DFT results

clean Si(001)-2×1, band of the Si-H stretch of SiH bonded to three Si (one mode per cell) at the reacting site after the step GeH4(g) → GeH3* + H* (at neighbouring atoms of two dimers in one row (bare Si and bare Ge)), 2.4 nm² cell; DFT-PBEsol (remark: the product may have lower forms); harmonic vibrational frequency 2076 cm^-1
OH-terminated α-cristobalite SiO₂(101) with 4.9 single Si-OH groups per nm², band of the skeletal bend at CH bonded to two C and Hf (the higher in wavenumber of 2 such; 2 modes per cell) at the reacting site after the step O-H* + Hf(MeCp)2Me(OMe) → O-Hf(MeCp)2(OMe)* + CH4, 1.6 nm² surface cell; r2SCAN+rVV10 (remark: such values missed their lab check in r2SCAN+rVV10; the product may have lower forms); mean harmonic wavenumber weighted by IR intensity 872 cm^-1